Simulation summary

Ba7Ca16BeBr48 (space group P31m) by r2SCAN meta-GGA => density ρ 3.42 g/cc, ΔE vs. competing phases 41 meV per atom, cohesive energy of the solid 3.89 eV/atom
Na9TlCl10 (space group Cmmm) by r2SCAN+rVV10 => density ρ 2.74 g/cc, ΔE vs. competing phases 40 meV per atom, cohesive energy of the solid 3.30 eV/atom
AlTe (space group P2/m) by r2SCAN+rVV10 => density ρ 3.96 g/cc, ΔE vs. competing phases 51 meV per atom, cohesive energy of the solid 3.50 eV/atom
Nb11Pd (space group P4/mmm) by r2SCAN meta-GGA => density ρ 8.82 g/cc, ΔE vs. competing phases 25 meV per atom, cohesive energy of the solid 6.29 eV/atom, N(E_F) 1.00 per eV per atom
AgCd2AlSe4 (space group I-42m) by r2SCAN+rVV10 => density ρ 5.33 g/cc, ΔE vs. competing phases -1 meV per atom, cohesive energy of the solid 3.26 eV/atom
La23RuO24(O2)12 (space group Pm) by r2SCAN meta-GGA => density ρ 6.09 g/cc, ΔE vs. competing phases 68 meV per atom, cohesive energy of the solid 6.24 eV/atom
Pt2Nb11N10 (space group R3m) by r2SCAN meta-GGA => density ρ 9.67 g/cc, ΔE vs. competing phases 85 meV per atom, cohesive energy of the solid 6.82 eV/atom, N(E_F) 0.25 per eV per atom
SmZrN2 (space group R-3m) by DFT (PBEsol) => density ρ 8.28 g/cc, ΔE vs. competing phases 43 meV per atom, N(E_F) 0.22 per eV per atom
TaWGaB2 (space group Pmmn) by r2SCAN meta-GGA => density ρ 13.23 g/cc, ΔE vs. competing phases 72 meV per atom, cohesive energy of the solid 6.68 eV/atom, N(E_F) 0.20 per eV per atom
Ni3In2Sb (space group P-3m1) by r2SCAN meta-GGA => density ρ 8.53 g/cc, cohesive energy of the solid 3.74 eV/atom, N(E_F) 0.52 per eV per atom
MgTlAs (space group P2_1/m) by r2SCAN meta-GGA => density ρ 6.56 g/cc, cohesive energy of the solid 2.65 eV/atom
TiNF (space group Pmmn) by vdW-DF-cx => density ρ 3.78 g/cc, ΔE vs. competing phases 84 meV per atom
NaGaSe2 (space group I-42d) by r2SCAN+rVV10 => density ρ 4.04 g/cc, ΔE vs. competing phases 9 meV per atom, cohesive energy of the solid 3.39 eV/atom
Y2Ni2I (space group P63/mmc) by r2SCAN meta-GGA => density ρ 6.05 g/cc, ΔE vs. competing phases 12 meV per atom, cohesive energy of the solid 4.48 eV/atom, N(E_F) 0.82 per eV per atom
KLa7Pt2Rh2Te6 (space group P-3m1) by r2SCAN+D4 => density ρ 7.10 g/cc, ΔE vs. competing phases 24 meV per atom, N(E_F) 0.54 per eV per atom
PrC16Br2 (space group Imma) by r2SCAN+rVV10 => density ρ 2.89 g/cc, ΔE vs. competing phases 56 meV per atom, N(E_F) 0.15 per eV per atom
CuMg7Hg23BS32 (space group Cm) by HSEsol => density ρ 6.45 g/cc, ΔE vs. competing phases 35 meV per atom
LaCo12B6 (space group R-3m) by r2SCAN meta-GGA => density ρ 7.97 g/cc, ΔE vs. competing phases -2 meV per atom, cohesive energy of the solid 5.39 eV/atom, N(E_F) 0.53 per eV per atom
Y6Hf12Ga4N9 (space group C2/m) by r2SCAN meta-GGA => density ρ 10.10 g/cc, ΔE vs. competing phases 22 meV per atom, cohesive energy of the solid 6.37 eV/atom, N(E_F) 0.38 per eV per atom
As2O3 (space group P21) by r2SCAN+rVV10 => density ρ 4.12 g/cc, ΔE vs. competing phases 11 meV per atom, cohesive energy of the solid 4.22 eV/atom; vs observed: As2O3 (amorphous): density 3.7385 g/cm³; As2O3 (phase not stated): cohesive energy 4.16 eV per atom (heats of formation)
Mg2Ta2Mo3N8 (space group Cmc2_1) by DFT (PBEsol) => density ρ 8.75 g/cc, ΔE vs. competing phases 1 meV per atom
InBO3 (space group P6322) by r2SCAN meta-GGA => density ρ 5.42 g/cc, cohesive energy of the solid 5.66 eV/atom
Rb2CoTe3O12 (space group Pmna) by r2SCAN+U => density ρ 5.37 g/cc, ΔE vs. competing phases -26 meV per atom
ScPaHf23Si7O64 (space group P1) by r2SCAN meta-GGA => density ρ 9.06 g/cc, ΔE vs. competing phases 76 meV per atom, cohesive energy of the solid 7.46 eV/atom
Hf18Si11N22 (space group P-62m) by r2SCAN meta-GGA => density ρ 9.66 g/cc, ΔE vs. competing phases 144 meV per atom, cohesive energy of the solid 6.71 eV/atom, N(E_F) 0.27 per eV per atom
RbNbSeS (space group P6_3mc) by r2SCAN+rVV10 => density ρ 5.39 g/cc, ΔE vs. competing phases 88 meV per atom, cohesive energy of the solid 4.60 eV/atom
MnO(SeO4) (space group C2/c) by r2SCAN+U+rVV10 => density ρ 4.31 g/cc, ΔE vs. competing phases 112 meV per atom
KSr2Hf2TiON5 (space group P4/nmm) by r2SCAN meta-GGA => density ρ 6.07 g/cc, ΔE vs. competing phases 36 meV per atom, cohesive energy of the solid 5.85 eV/atom
Hf2In (space group P6_3/mmc) by r2SCAN meta-GGA => density ρ 11.45 g/cc, cohesive energy of the solid 5.22 eV/atom, N(E_F) 0.554 per eV per atom
Ag2MgSnO4 (space group C2/c) by r2SCAN+rVV10 => density ρ 6.65 g/cc, ΔE vs. competing phases -39 meV per atom, cohesive energy of the solid 4.46 eV/atom
MgTi2B6 (space group P6/mmm) by r2SCAN meta-GGA => density ρ 3.84 g/cc, cohesive energy of the solid 6.15 eV/atom, N(E_F) 0.089 per eV per atom
LaTiClF6 (space group Pnma) by r2SCAN meta-GGA => density ρ 3.80 g/cc, ΔE vs. competing phases 10 meV per atom, cohesive energy of the solid 5.49 eV/atom